DFT results

rVV10 predicts that a neutral native S interstitial (S_i) in ordered InSe0.5S0.5 (space group No. 186) (48-atom cell, chemical potentials of the pure elements) has a defect formation enthalpy ΔHf of 1.38 eV.

WC gives a neutral Se vacancy (V_Se) (4-fold site) in Sn2Ge5Se3Te4 (space group No. 1) (28-atom cell, chemical potentials of the pure elements) (remark: doubtful: it includes the strain energy of another functional's geometry) a defect formation enthalpy ΔHf of 2.08 eV.

DFT-LDA gives a neutral N vacancy (V_N) (site 2 of 3) in Sc6N5 (space group No. 12) (33-atom host supercell) a density of electronic states g(E) within roughly 0.4 eV on either side of the Fermi level of 0.317 states/eV per atom.

DFT (PBEsol) gives IrRu5 (space group No. 189) a volume of 13.4 Å^3/atom.

hybrid DFT (HSE06) predicts that neutral Zn on the As site (Zn_As) in ZnPt5As (space group No. 123) (28-atom host supercell) has a density of electronic states g(E) within roughly 0.4 eV on either side of the Fermi level of 0.470 states/eV per atom.

MACE-MPA-0 (machine-learned potential) predicts that the (100) surface of VRh2Ga (space group I4/mmm) (3.9 Å film) has a surface energy γ of 1.88 J m-2.

hybrid DFT (HSE06) gives BiNiAsO5 (space group No. 2) a calculated largest gap near EF of 4.289 eV, a calculated E_gap (HOMO-LUMO) of 4.289 eV and a largest local magnetic moment (spin contribution) of 1.762 μB.

r²SCAN+rVV10 gives a Se atom occupying a S lattice site (Se_S) (6-fold site) in Bi3TeS2 (space group No. 164) (1/12 substitution) a ΔE_sub of 0.15 eV.

DFT (r2SCAN) gives the (110) surface of Ni3La2 (space group No. 64) (8.8 Å thick film) (remark: doubtful: it includes the strain energy of another functional's geometry) a surface energy γ of 1.13 J m-2.

r²SCAN+rVV10 gives a Sn atom occupying a Sb lattice site (Sn_Sb) (3-fold site) in YSb4Te7 (space group No. 164) (1/12 substitution) a density of electronic states g(E) within roughly 0.4 eV on either side of the Fermi level of 0.345 states/eV per atom.

GFN1-xTB (tight binding) predicts that In3Al2P5 (space group I-4m2) has a volume of 24.4 Å^3/atom.

DFT (PBEsol) predicts that a slab model of the (110) surface of AgZrHfMg (thickness ≈ 9 Å, Li substituted for the outermost Ag) has a mean NN distance of 2.866 Å, a height difference Δz between the highest and lowest atoms of 7.216 Å and a substituent–host nearest-neighbor distance in the film of 2.939 Å.

HSEsol gives a B atom occupying a C lattice site (B_C) (site 2 of 2) in AgTi4C3 (space group No. 194) (16.7% B doping) a density of electronic states g(E) within roughly 0.4 eV on either side of the Fermi level of 0.388 states/eV per atom.

DFT (PBEsol) predicts that a Ca atom occupying a Mg lattice site (Ca_Mg) in Ta3MgB8 (space group No. 191) (1/4 substitution) has a density of electronic states g(E) within roughly 0.4 eV on either side of the Fermi level of 0.231 states/eV per atom.

hybrid DFT (HSE06) gives the (001) surface of Rh3V2 (space group No. 71) (20.6 Å thick film) a calculated electronic band gap of 0.00 eV.

DFT (r2SCAN) gives the (100) surface of RbSnCl3 (space group P21/m) (16.5 Å film) a calculated electronic band gap of 3.58 eV.